Computed values

## Hg3CdMgS5 (space group R3m, #160)
PBEsol results
bulk modulus: 60 GPa

## Al3Cu4Ir3 (space group P2/m, #10)
PET-OMat-S (machine-learned potential) results
shear modulus (Hill average): 58.82 GPa
Young's modulus (Hill average): 156.2 GPa
Poisson's ratio (Hill average): 0.328
longitudinal speed of sound in a polycrystal: 4.605 km/s
transverse speed of sound in a polycrystal: 2.332 km/s
elastic Debye temperature: 322.9 K